DFT results

Calculations on the aqueous cleavage of the Al-N bond of Al(OH)2(H2O)-NHAl(OH)2(H2O) (a cluster model of AlN) by NH2OH (by its O) (3 additional explicit water molecules, 1 M etchant, pathway in which the metal first binds the incoming group) with r2SCAN-D4/SMD//B3LYP-D4 (remark: this method missed its lab check; the change with temperature is unreliable; the metal has fewer neighbors than in many solids, so may react far more easily than its film; the metal may hold too few waters; ωB97M-V's barriers on metals are below measured ones; forms with a further bridge, which can be much lower, were left out) yield a common logarithm of the transition-state theory (TST) rate per bond per second in 1 molar etchant at 80 °C of 4.4.

With r²SCAN, we obtain for an O atom (bonded to 2 In and 1 Ga at 1.84 to 2.14 Å) in low-density amorphous InGaZnO4 (4.75 g/cm³) (defect-free, melt-quenched sample 1) (remark: such values missed their lab check; a learned potential made the glass) a nuclear quadrupole coupling constant C_Q of ¹⁷O of 4.44 MHz and an EFG asymmetry parameter η of 0.29.

Calculations on TbScO3 (perovskite) (SG Pnma, stress = 0) with GGA-PBEsol (remark: not checked against measurements) yield a wavenumber of the lowest-lying optic mode at the Brillouin-zone centre (20-atom cell, no LO–TO splitting) of 78 cm-1 and a highest optical phonon frequency at q = 0 (20-atom cell, no non-analytical correction) of 660 cm-1.

Calculations on silicon-doped tetragonal-phase ZrO2 (P42/nmc), doping level 6.25% of cation sites (Zr30Si2O64 SQS supercell, one configuration, matched to the polar phase's (001) plane at -3% biaxial strain, own lowest-energy orientation) with LDA (remark: the same calculation in r2SCAN+rVV10 missed its lab check; the tetragonal cell is distorted, and is tetragonal only on average) yield an energy relative to the polar o-phase (Pca2_1) film of -73.5 meV per formula unit.

With transition-state theory on ωB97M-V//r2SCAN+rVV10, we obtain for diethyl sulfide adsorbed on amorphous SiO2 surface with an OH density of 4.1 nm⁻² (1.45 nm² periodic slab model) (remark: not checked against measurements; one patch of a glass that a learned potential made; the slab has a lower form) a molecular desorption activation energy from the local Arrhenius slope at 250 °C of 0.84 eV, a log10 of the molecular desorption rate constant in s⁻¹ at 150 °C of 6.0, a log10 of the molecular desorption rate constant in s⁻¹ at 250 °C of 7.9, a log10 of the molecular desorption rate constant in s⁻¹ at 350 °C of 9.2 and a log10 of the molecular desorption rate constant in s⁻¹ at 450 °C of 10.1.

Calculations on (AlH3)2(g) → 2 AlH3(g) with ωB97M-V//ωB97X-D3(BJ) (remark: not checked against measurements) yield an energy required to break the bond at T = 0 K of 1.39 eV.

Calculations on the reaction O-H* + EtI → O-C2H5* + HI (EtI = iodoethane) on amorphous HfO2 with 6.7 OH per nm² (1.19 nm² cell, gas at 10 Pa) with transition-state theory on optB88-vdW//r2SCAN+rVV10 (remark: r2SCAN+rVV10 missed its lab check on sticking probabilities; one patch of a glass that a learned potential made; the saddle may be that of another motion) yield an Arrhenius activation energy for reaction from the adsorbed state (250 °C) of 1.08 eV, a log10 of the rate constant from the adsorbed state in s⁻¹ at 250 °C of 1.6, a decadic logarithm of the reverse reaction rate constant, k in s⁻¹, at 250 °C of 7.3 and a log10 of the reactive sticking probability at 250 °C of -7.1.

With r²SCAN, we obtain for one added water molecule (whole or as two hydroxyls) in amorphous In-Zn oxide (In:Zn = 5:1) (charge 0, as two hydroxyls, with O bonded to In at 2.14 Å, In at 2.16 Å, and O bonded to In at 2.29 Å, In at 2.29 Å, In at 2.34 Å) (remark: a learned potential made the glass) a highest local vibrational mode frequency of the defect (harmonic, frozen host) of 3125 cm-1 and a ⟨q_Bader⟩ of those O atoms of -1.30 e.

Calculations on the metal with the most spin at an O vacancy (charge +1) in amorphous Ga-Zn oxide (Ga:Zn = 1:2) with HSE06 on r2SCAN geometries (remark: not checked against measurements; a learned potential made the glass; this method's Ga and In couplings were 30 to 70% too small in two measured radicals; the isotropic part lacks core polarization; such forms are almost never the stable ones; some sites may ionize in a larger cell) yield an isotropic ⁶⁹Ga hyperfine coupling (mean over 18 sites where that is Ga) of 1777 MHz, an isotropic ⁶⁹Ga hyperfine coupling (lowest of 18 sites where that is Ga) of 860 MHz, an isotropic ⁶⁹Ga hyperfine coupling (highest of 18 sites where that is Ga) of 3778 MHz, a scatter (1σ) of the isotropic ⁶⁹Ga hyperfine coupling (over 18 sites where that is Ga) of 681 MHz, an isotropic ⁶⁹Ga hyperfine coupling (mean over the 13 sites where it's bonded to 3 O) of 1730 MHz and an isotropic ⁶⁹Ga hyperfine coupling (mean over the 5 sites where it's bonded to 4 O) of 1899 MHz.

With HISS, we obtain for interstitial F in amorphous In-Ga-Zn-O with an In:Ga:Zn atomic ratio of 3:1:1 (fluoride site at q = -1, bond lengths F–Ga 2.13 Å and F–In 2.13 Å, E_F at the CBM, referenced to ½F2) (remark: a learned potential made the glass; not checked against measurements; one site in one model) an energy required to form the defect in charge state -1 of -3.07 eV.

With transition-state theory on r2SCAN+rVV10, we obtain for the reaction C5H13O2Si* → C3H7* + C2H6O2Si* at a full inhibitor layer of trimethoxy(propyl)silane (bound by Si(nPr)(OMe)3 → SiC5H13O2* + CH2O* + ½ H2; 2.0 per nm²) on clean Mo(110) (1.54 nm² periodic slab model) (remark: this method missed its lab check on layers' densities and losses; a higher saddle may lie on the way) an Arrhenius activation energy in the forward direction at 250 °C of 0.83 eV, a log10 of the forward Arrhenius prefactor in s⁻¹ at 250 °C of 13.2, a log10 k_fwd (k_fwd in s⁻¹) at 250 °C of 5.1 and a log10 of the forward turnover frequency in s⁻¹ at 250 °C, neglecting the reverse reaction of 5.1.

With optB88-vdW//rev-vdW-DF2, we obtain for the surface dissociation step CH2CHC* + * → CHCHC* + H* on N/Ti-terminated TiN(100) (remark: the same calculation in rev-vdW-DF2 missed its lab check) an activation energy from the adsorbed reactant of 1.31 eV.

With transition-state theory on PBEsol with r2SCAN+rVV10's prefactor, we obtain for a homoepitaxial Cu adatom on Cu(111) under 1.5% biaxial tensile strain (remark: not checked against measurements; only a scale, as the barrier is under 3 kT) a jump rate per path along the easiest diffusion direction at 25 °C of 1.7e+11 s⁻¹, a jump rate per path along the easiest diffusion direction at 100 °C of 2.8e+11 s⁻¹, a jump rate per path along the easiest diffusion direction at 250 °C of 4.9e+11 s⁻¹ and a jump rate per path along the easiest diffusion direction at 400 °C of 6.8e+11 s⁻¹.

With r2SCAN-D4/SMD//B3LYP-D4, we obtain for HF-mediated Ge–Si bond scission in the SiGe model cluster GeH(SiH3)F-SiH3 in water (plus 3 explicit H2O, etchant conc. 1 M, proceeding associatively) (remark: this method missed its lab check; the change with temperature is unreliable; ωB97M-V's barriers for Ge and SiGe are far above those from measured etch rates) a common logarithm of the transition-state theory (TST) rate per bond per second in 1 molar etchant at 80 °C of -10.3.

With rev-vdW-DF2, we obtain for penetration of atomic oxygen into the silicon-terminated (112) surface of tetragonal-phase WSi2 (O coverage 1.2 atoms/nm², from the most stable surface site to the most stable subsurface site up to 2.15 Å deep) (remark: not checked against measurements) an overall activation energy (no ZPE) of 2.66 eV, a ΔE_ZPE (transition state minus initial state) of -0.03 eV and a kinetic prefactor (300 °C) of 6.8e+12 s⁻¹.

With r2SCAN-D4//ωB97X-D3(BJ), we obtain for gaseous SCl3 (name: sulfur trichloride) (remark: this method's mean absolute error is over its lab check's limit) an electron affinity E(optimized neutral) − E(optimized anion) of 3.69 eV.

Calculations on the isolated neutral K–Ca diatomic system (lowest state found, referenced to the free atoms) with scalar-relativistic Hartree-Fock (remark: not checked against measurements) yield an interaction potential at an internuclear distance of 1.1 Å of 73.90 eV, an interaction potential at an internuclear distance of 1.2 Å of 54.01 eV, an interaction potential at an internuclear distance of 1.3 Å of 39.80 eV, an interaction potential at an internuclear distance of 1.4 Å of 29.53 eV, an interaction potential at an internuclear distance of 1.5 Å of 22.05 eV and an interaction potential at an internuclear distance of 1.6 Å of 16.58 eV.

Calculations on 6-atom cobalt cluster on the (111) surface of aluminum (lowest-energy isomer identified, without surface reaction) with r2SCAN+rVV10 (remark: this method missed its lab check; a larger cell may hold a lower, longer shape; rests on an intact structure that is metastable against reacting with the surface) yield an E_b/n relative to isolated adatoms (positive = attractive) of 0.79 eV, an E_(N−1) + E_1 − E_N (adsorbed clusters and isolated adatom) of 1.08 eV, an E_b/n relative to isolated gas-phase atoms (positive = bound) of 3.95 eV, a fragmentation energy into adsorbed clusters of 4 and 2 atoms of 1.39 eV and a fragmentation energy into adsorbed clusters of 3 and 3 atoms of 1.27 eV.

Calculations on surface decomposition of SiCl3N(CH3)2* to SiCl2N(CH3)2* + Cl* on the Si termination of Mo3Si(110) with harmonic transition-state theory on optB88-vdW//rev-vdW-DF2 (remark: the same calculation in rev-vdW-DF2 missed its lab check on barriers; an adsorbed state has a lower form, perhaps behind a barrier) yield a 200 °C forward rate constant, log10(k/s⁻¹) of 6.2, a 300 °C forward rate constant, log10(k/s⁻¹) of 7.1 and a 400 °C forward rate constant, log10(k/s⁻¹) of 7.7.

With GGA-PBEsol, we obtain for the (302)[010] STGB in rutile TiO2 (remark: not checked against measurements; may depend on the cell's size; a lower structure may exist; the boundary is a wide layer) a work of separation per unit area of 1.36 J m⁻².

With r²SCAN, we obtain for an In-on-Ce substitution in ceria (ceric oxide) (remark: this charge state isn't settled) a nearest-neighbor In-O distance (charge state +3) of 2.15 Å and an In off-site displacement, q = +3 of 0.47 Å.

Calculations on the reaction TiCpCl3* + H* → TiCl3* + CpH* on Si-terminated C54-TiSi2(111) with rev-vdW-DF2 (remark: this method missed its lab check; the path may rise further; only an estimate, as no saddle converged) yield an E_a relative to separately adsorbed reactants of 1.96 eV.

With DD-PBE0, we obtain for diffusion of the As interstitial or interstitialcy along the Σ5 (210)[001] symmetric tilt grain boundary in diamond-cubic Si (defect charge state 0) (remark: not checked against measurements; its electronic state is unsure) a segregation energy relative to the same defect in bulk Si (negative = favorable) of -1.64 eV.

With r2SCAN+rVV10, we obtain for 3-atom rhodium cluster on the (110) surface of tungsten (energetically best mounded or standing shape) a closest Rh···Rh contact within the cluster of 2.48 Å, a shortest distance to a surface W atom of 2.46 Å, a Q_Bader of the cluster of -1.22 e, a net Hirshfeld spin moment of the cluster of 1.7 μB and an adhesion energy from a single-point free-cluster reference at the supported geometry (positive if bound) of 10.13 eV.

With DD-PBE0, we obtain for interstitial H in amorphous In-Ga-Zn-O with an In:Ga:Zn atomic ratio of 2:1:1 (remark: a learned potential made the glass; not checked against measurements; some of its traps are shallow in r2SCAN, and may ionise in a larger cell) a standard deviation among samples of the (+1/-1) adiabatic transition level, each charge's most stable site of 0.19 eV.

With LAK on r2SCAN geometries, we obtain for an O atom (neighbours Ga at 1.86 Å (which has 3 O), Zn at 1.90 Å (4 O), Zn at 1.94 Å (5 O); 2.87 Å from the defect) at an O vacancy (charge +1; the missing O was bonded to 2 Ga and 1 Zn; nearest metals Ga at 1.6 Å, Zn at 2.6 Å, Ga at 2.7 Å, Ga at 3.1 Å and Zn at 3.2 Å) in non-crystalline Ga-Zn oxide of metal composition Ga:Zn = 1:1 (remark: a learned potential made the glass; this form is never the stable one in HSE06) a s-projected atomic spin population (PAW sphere) of 0.007 electrons and a p-projected spin density integrated over the atomic PAW sphere of 0.061 electrons.

Calculations on the gas-phase dissociative electron attachment e⁻ + VOF → VO + F⁻ with r2SCAN-D4//ωB97X-D3(BJ) (remark: not checked against measurements) yield a thermodynamic threshold (T = 0 K) of 2.26 eV.

Calculations on gaseous RuOI2 (name: diiodooxoruthenium) with r2SCAN-D4//ωB97X-D3(BJ) (remark: a ground state's spin is unsure) yield a triplet energy relative to the singlet (without ZPE) of -0.02 eV.

With rev-vdW-DF2 on r2SCAN+rVV10 geometries, we obtain for one Mo atom on free-standing monolayer 1H-MoSe2 with a vacancy of one Mo and three of its Se neighbours (cut from the upper face) (remark: the same calculation in r2SCAN+rVV10 missed its lab check; a lower path may be missing) an energy at the penetration transition state, referenced to the free atom of -6.13 eV and an energy difference between the penetration transition state and an adatom on the pristine sheet, positive if the transition state is higher of -5.02 eV.

With detailed balance with unit sticking on rev-vdW-DF2, we obtain for SiHCl3 adsorbed on tetragonal MoSi2(110) with mixed Mo/Si termination (remark: this method missed its lab check on binding energies) a log10(k_d/s⁻¹) for desorption at 200 °C of -2.5, a log10(k_d/s⁻¹) for desorption at 300 °C of 0.8 and a log10(k_d/s⁻¹) for desorption at 400 °C of 3.0.

Calculations on the reaction O-H* + SiMe3(NMe2) → O-SiMe3* + HNMe2 (first ligand exchange) on GaN(0001), with OH on three in four of the top Ga atoms and H2O on the rest (1.05 nm² cell) with r2SCAN+rVV10 (remark: the polar slab has an unscreened field) yield a bond distance of the new Si-O bond in the product state of 1.64 Å.

With binary-encounter-Bethe (BEB) theory on Hartree-Fock orbitals with an ωB97M-V threshold, we obtain for gaseous GeOCl (name: chlorooxogermanium) (remark: its ionization threshold is unsure) a maximum total ionisation cross section by electron impact of 7.18 Å².